At the optB88-vdW//rev-vdW-DF2 level, the splitting of an adsorbed NCCN molecule into 2 CN adspecies on Ir(211) (remark: not checked against measurements) shows a Δ<sub>r</sub>E for separately adsorbed species of -1.24 eV.
At the optB88-vdW//rev-vdW-DF2 level, BBr* dissociation to B* and Br* on the W(110) surface (remark: not checked against measurements) shows a Δ<sub>r</sub>E for separately adsorbed species of -0.71 eV.
At the r²SCAN+rVV10//rev-vdW-DF2 level, the reaction Mo((CH3)3CN)2(N(CH3)2)2* + H* → Mo((CH3)3CN)2(N(CH3)2)* + HN(CH3)2* on Mo/N-terminated β-Mo2N(001) (remark: this method puts whole depositions too far uphill; the program warned about an electronic state) shows a Δ<sub>r</sub>E for separately adsorbed species of -0.02 eV.
According to RPBE//r²SCAN+rVV10, the reaction Ru(EtCp)2 → C14H17Ru* + H* (by C-H scission; Ru(EtCp)2 = bis(ethylcyclopentadienyl)ruthenium) on clean Co(0001) surface (0.84 nm² cell) (remark: not checked against measurements) has an adsorbed-product state energy with respect to the isolated reactants of 1.65 eV.
According to ωB97M-V//r²SCAN+rVV10, the reaction O-H* + Si2Cl6 → O-Si(SiCl3)Cl2* + HCl on methyl-terminated amorphous SiO<sub>2</sub> with residual OH (2.8 Si-CH<sub>3</sub> and 1.4 OH per nm²), a model of SiOCH (1.45 nm² cell) (remark: not checked against measurements; one patch of a glass that a learned potential made; the slab may have a lower form) has an adsorbed-product state energy with respect to the isolated reactants of -0.85 eV, a reaction energy from the separated reactants to the separated products of -0.69 eV and an energy required to desorb the gaseous product of 0.16 eV.
At the rev-vdW-DF2 level, the reaction Zn(C2H5)(hfac)* → Zn(C2H5)* + hfac* on Cu(111) (hfac: hexafluoroacetylacetonate) (remark: this method puts whole depositions too far uphill) shows a Δ<sub>r</sub>E for separately adsorbed species of 0.28 eV.
According to r²SCAN+rVV10//rev-vdW-DF2, the reaction cyclo[C(CC)CCH(O)CCHCH]* → cyclo[CCCH(O)CCHCH]* + C2* on Mo(111) (remark: not checked against measurements) has a Δ<sub>r</sub>E for separately adsorbed species of 0.01 eV.
At the r²SCAN+rVV10//rev-vdW-DF2 level, cyclo[CH(SiCl<sub>3</sub>)CHCHCHCH]* decomposition to adsorbed cyclopentadienyl and SiCl<sub>3</sub>* over Ni-terminated δ-Ni<sub>2</sub>Si(100) (indexed with b < a < c) (remark: not checked against measurements) shows a Δ<sub>r</sub>E for separately adsorbed species of -0.73 eV.
At the r²SCAN+rVV10//rev-vdW-DF2 level, C<sub>2</sub>H<sub>2</sub>_ads → 2 CH_ads on TiSi(210) (Si termination, b < c < a) (remark: not checked against measurements) shows a Δ<sub>r</sub>E for separately adsorbed species of 0.38 eV.
According to r²SCAN+rVV10//rev-vdW-DF2, the Langmuir–Hinshelwood step cyclo[C(C(CH)(CH<sub>3</sub>))CHCHC(CH<sub>2</sub>)CHCH](a) + O(a) → cyclo[C(C(C)(CH<sub>3</sub>))CHCHC(CH<sub>2</sub>)CHCH](a) + OH(a) over Ru(10-11) (remark: not checked against measurements) has a Δ<sub>r</sub>E for separately adsorbed species of 0.20 eV.
According to RPBE//r²SCAN+rVV10, the reaction Hf(MeCp)2Me(OMe) → Hf(MeCp)2Me* + OMe* (Hf(MeCp)2Me(OMe) = methoxo(methyl)bis(methylcyclopentadienyl)hafnium) on bare TiN(100) (1.16 nm² cell) (remark: not checked against measurements) has a reaction energy from the separated reactants to the adsorbed products, with the surface annealed of 1.74 eV.
At the ωB97M-V//r²SCAN+rVV10 level, the reaction O-H* + HfCp2Cl2 → O-Hf(C5H5)2Cl* + HCl (HfCp2Cl2 = dichlorobis(cyclopentadienyl)hafnium) on a-HfO<sub>2</sub> with a surface OH coverage of 6.7 per nm² (1.19 nm² cell) (remark: not checked against measurements; one patch of a glass that a learned potential made) shows an adsorbed-product state energy with respect to the isolated reactants of -0.78 eV, a reaction energy from the separated reactants to the separated products of -0.35 eV and an energy required to desorb the gaseous product of 0.43 eV.
According to r²SCAN+rVV10//rev-vdW-DF2, F–H bond scission of HF* to F* + H* over the Al/Rh termination of RhAl(110) (remark: not checked against measurements) has a Δ<sub>r</sub>E for separately adsorbed species of -1.22 eV.
According to r²SCAN+rVV10//rev-vdW-DF2, the surface reaction SiHBr_ads → SiH_ads + Br_ads on C54-type TiSi<sub>2</sub>(131) terminated by both Si and Ti atoms (axis convention a < b < c) (remark: not checked against measurements) has a Δ<sub>r</sub>E for separately adsorbed species of -0.54 eV.
At the RPBE//r²SCAN+rVV10 level, the reaction Cl* + H* → HCl(g) (recombinative desorption) at the two atoms of one dimer (Si-Cl and Ge-H) on Si<sub>0.75</sub>Ge<sub>0.25</sub>(001) 2×1 surface with spectator H adatoms away from the reaction site, its in-plane lattice fixed to that of Si (−1.0% strain) (2.36 nm² cell) (remark: not checked against measurements; one random arrangement of the alloy) shows an E<sub>rxn</sub> to fully separated products of 1.99 eV.
According to optB88-vdW//rev-vdW-DF2, H atom transfer from adsorbed N(CH<sub>3</sub>)<sub>3</sub> to the Al-terminated RuAl(100) surface, leaving CH<sub>3</sub>N(CH<sub>2</sub>)CH<sub>3</sub>* (remark: not checked against measurements) has a Δ<sub>r</sub>E for separately adsorbed species of -0.16 eV.
According to RPBE//r²SCAN+rVV10, the reaction Cl* + H* → HCl(g) (recombinative desorption) at the two atoms of one dimer (Ge-Cl and Ge-H) on otherwise Cl-covered Ge(001) with a (2×1) reconstruction (2.56 nm² cell) (remark: not checked against measurements) has an E<sub>rxn</sub> to fully separated products of 1.19 eV, an energy change of reaction up to the adsorbed products of 1.12 eV and an energy of desorption of the gaseous product of 0.07 eV.
According to rev-vdW-DF2, Br transfer from adsorbed Al(CH<sub>3</sub>CH(CH<sub>2</sub>)CH<sub>3</sub>)2Br to the Al-terminated Al<sub>3</sub>Ta(110) surface to leave adsorbed Al(CH<sub>3</sub>CH(CH<sub>2</sub>)CH<sub>3</sub>)2 (remark: this method puts whole depositions too far uphill) has a Δ<sub>r</sub>E for separately adsorbed species of 0.25 eV.
According to rev-vdW-DF2//r²SCAN+rVV10, the etch step (*Si)Si(OH)3 + H2O2(g) → *Si(OH) + Si(OH)4(g) (H2O2 breaking the last Si-Si back bond; once the site has reacted with 2 H2O) on slab of Si(111) whose top-layer atoms are each capped with one H (1.15 nm² cell) (remark: not checked against measurements; may include the relief of strain in an etched pit) has a reaction energy from separated reactants to separated products of -4.86 eV.
According to r²SCAN on r²SCAN+rVV10 geometries, the reaction Si-H + H2 → Si-H + H2 of one molecule with one Si-H bond in a-SiCN:H (39 at.% H, Si<sub>36</sub>N<sub>22</sub>C<sub>28</sub>H<sub>54</sub>) (mean over 3 typical bonds) (remark: the same calculation in r2SCAN+rVV10 missed its lab check on reaction energies; the glass is a bond-switching model; an exchange, so it measures only a rearrangement of the glass) has a reaction energy ΔE (from the isolated molecule and bare glass, byproduct released as gas, negative if favorable) of 0.00 eV.
According to r²SCAN+rVV10//rev-vdW-DF2, H atom transfer from adsorbed HCN to the Si-terminated Mo<sub>3</sub>Si(110) surface, leaving CN* (remark: not checked against measurements) has a Δ<sub>r</sub>E for separately adsorbed species of 0.73 eV.
At the optB88-vdW//rev-vdW-DF2 level, the reaction SiHI2* → SiHI* + I* on Si-terminated CoSi2(111) (remark: not checked against measurements) shows a Δ<sub>r</sub>E for separately adsorbed species of -0.36 eV.
According to optB88-vdW//r²SCAN+rVV10, the reaction O-H* + HfCp2Me2 → O-Hf(C5H5)Me2* + CpH (HfCp2Me2 = bis(cyclopentadienyl)dimethylhafnium) on amorphous MoO3 with 4.1 OH per nm² (a model of molybdenum's native oxide) (1.46 nm² cell) (remark: not checked against measurements; one patch of a glass that a learned potential made) has a reaction energy from the separated reactants to the separated products of -0.89 eV.
According to r²SCAN+rVV10, the reaction Cl* + H* → HCl(g) (recombinative desorption) at the two atoms of one dimer (Si-Cl and Si-H) on otherwise H-covered Si(001)-2×1, with one C atom in the nearest like top site that isn't bonded to the site (2.36 nm² cell) (remark: not checked against measurements) has an E<sub>rxn</sub> to fully separated products of 3.03 eV, an energy change of reaction up to the adsorbed products of 2.78 eV and an energy of desorption of the gaseous product of 0.25 eV.
According to r²SCAN+rVV10//rev-vdW-DF2, the dissociation step *Al(CH<sub>3</sub>)Cl → *AlCl + *CH<sub>3</sub> on the (111) facet of Rh (remark: this method puts whole depositions too far uphill; the slab's lower magnetic state isn't used) has a Δ<sub>r</sub>E for separately adsorbed species of -0.21 eV.
At the HSE06-D3(BJ)//r²SCAN+rVV10 level, the reaction N-H* + Ru(dmpd)2 → N-Ru(dmpd)* + Hdmpd (Ru(dmpd)2 = bis(2,4-dimethylpentadienyl)ruthenium) at a full inhibitor layer of acetic acid (bound by AcOH + NH2* → C2H3O2* + NH3; 4.3 per nm²) on amorphous Si3N4 with 4.3 NH2 and 4.3 NH per nm² (1.16 nm² cell) (remark: not checked against measurements; its edge-sharing tetrahedra may be unusually reactive; one patch of a glass that a learned potential made; the slab has a lower form) shows a reaction energy from the separated reactants to the separated products of 1.61 eV.
At the r²SCAN+rVV10 level, the reaction H* + H* → H2(g) (recombinative desorption) at two neighbouring top atoms (Ga-H and Ga-H) on H-covered GaN(0001), with one Mg atom in the nearest like top site that isn't bonded to the site (H on three top atoms in four, 1.05 nm² cell) (remark: not checked against measurements; other bonds change too; the surface rearranged as it relaxed) shows an E<sub>rxn</sub> to fully separated products of 0.27 eV, an energy change of reaction up to the adsorbed products of 0.07 eV and an energy of desorption of the gaseous product of 0.21 eV.
At the RPBE//rev-vdW-DF2 level, the reaction Ta(NH2)F* → Ta(NH2)* + F* on N-terminated ε-TaN(10-11) (remark: this method puts whole depositions too far uphill) shows a Δ<sub>r</sub>E for separately adsorbed species of 0.45 eV.
According to r²SCAN+rVV10//rev-vdW-DF2, the surface reaction CH<sub>3</sub>C(C)CH_ads → CH<sub>3</sub>CC_ads + CH_ads at the Al/Ni-terminated (110) surface of NiAl (remark: not checked against measurements) has a Δ<sub>r</sub>E for separately adsorbed species of 0.08 eV.
According to r²SCAN+rVV10//rev-vdW-DF2, dissociation of adsorbed SiClF<sub>2</sub> into SiClF* and F* on Si-terminated t-MoSi<sub>2</sub>(112) (tetragonal) (remark: not checked against measurements) has a Δ<sub>r</sub>E for separately adsorbed species of -0.13 eV.
At the optB88-vdW//rev-vdW-DF2 level, the reaction HN(CH3)2* → N(CH3)2* + H* on Al-terminated θ-CuAl2(001) (remark: not checked against measurements) shows a Δ<sub>r</sub>E for separately adsorbed species of -0.01 eV.
At the rev-vdW-DF2 level, SiFCH<sub>3</sub>* → CH<sub>3</sub>* + SiF* on Si-terminated tetragonal WSi<sub>2</sub>(112) (remark: not checked against measurements; the surface itself rearranges) shows a Δ<sub>r</sub>E for separately adsorbed species of -0.08 eV.